PBEsol on HSE06 geometries run on GaN/SiO2 heterostructure formed on the polar surfaces of GaN, O vacancy with added H (charge +1; 0.9 Å into the amorphous SiO2 from the interface at the Ga face (0001) of GaN; nearest its centre are H at 0.0 Å, Si at 1.6 Å and Ga at 1.9 Å) in a stack (remark: atoms' shifts narrowly missed their lab check; one small model of the interface) finished: defect-induced initial-state N 1s CLS of a single atom at 2.9 Å from the centre of the defect = 0.53 eV, defect-induced initial-state Ga 2p CLS of a single atom at 3.2 Å from the centre of the defect = 0.85 eV, defect-induced initial-state O 1s CLS of a single atom at 3.3 Å from the centre of the defect = 0.47 eV, defect-induced initial-state Ga 2p CLS of a single atom at 3.3 Å from the centre of the defect = 0.46 eV, defect-induced initial-state N 1s CLS of a single atom at 3.3 Å from the centre of the defect = 0.46 eV, defect-induced initial-state Ga 2p CLS of a single atom at 3.4 Å from the centre of the defect = 0.69 eV
PBEsol on HSE06 geometries run on Al0.25Ga0.75N/Si3N4 heterostructure formed on the polar surfaces of Al0.25Ga0.75N, N dangling bond (backed by two Si and one Ga) (charge -1; 1.3 Å into the amorphous Si3N4 from the interface at the metal face (0001) of Al0.25Ga0.75N; nearest its centre are N at 0.0 Å, Si at 1.7 Å and Si at 1.8 Å) in a stack (remark: atoms' shifts narrowly missed their lab check; one small model of the interface) finished: initial-state N 1s core-electron binding energy shift (ΔCEBE) induced by the defect on one atom lying 2.9 Å from its centre, the higher in value of 2 classes at that radius = -0.49 eV, defect-induced initial-state N 1s CLS of a single atom at 3.0 Å from the centre of the defect = -0.47 eV, initial-state contribution to the defect-induced N 1s binding-energy shift ΔEB of an individual atom 3.1 Å from the defect center (algebraically lower of 2 distinct shifts at that distance) = -0.68 eV, defect-induced N 1s XPS binding energy shift in the initial-state approximation, averaged over the 2 atoms forming the higher-valued of 2 sets located 3.1 Å from the center of the defect = -0.47 eV, defect-induced initial-state Ga 2p CLS of a single atom at 3.2 Å from the centre of the defect = -0.39 eV, defect-induced initial-state Al 2p CLS of a single atom at 3.2 Å from the centre of the defect = -0.39 eV
PBEsol on HSE06 geometries run on pseudomorphic Al0.25Ga0.75N on GaN(0001), N vacancy (charge 0; spin moment 1 μB; 4.1 Å into the Al0.25Ga0.75N from the interface at the N face (000-1) of GaN; nearest its centre are Ga at 1.9 Å, Ga at 1.9 Å and Ga at 1.9 Å) in a stack (remark: atoms' shifts narrowly missed their lab check; one small model of the interface; the alloy is an ordered stand-in) finished: initial-state N 1s binding-energy shift caused by the defect (mean over 2 atoms 3.1 Å from the defect's centre, the highest in value of 3 sorts there) = 0.15 eV, defect-induced initial-state Ga 2p CLS of a single atom at 3.2 Å from the centre of the defect = 0.02 eV, mean defect-induced chemical shift of the nitrogen 1s binding energy (initial state, 2 atoms at 3.2 Å from the defect centre) = -0.01 eV, initial-state contribution to the defect-induced N 1s binding-energy shift ΔEB of an individual atom 3.3 Å from the defect center (algebraically lower of 2 distinct shifts at that distance) = -0.14 eV, defect-induced N 1s XPS binding energy shift in the initial-state approximation, averaged over the 2 atoms forming the higher-valued of 2 sets located 3.3 Å from the center of the defect = 0.01 eV